Simulation summary

YPdGa2Al4 in P4/mmm, #123, neutral interstitial Y, 32-atom supercell | PBEsol | density of electronic states g(E) within roughly 0.4 eV on either side of the Fermi level 0.359 states/eV per atom
V2Ir3Al in P4/mmm, Cd substituting for Al, 1 in 4 | HSE12s | density of electronic states g(E) within roughly 0.4 eV on either side of the Fermi level 0.625 states/eV per atom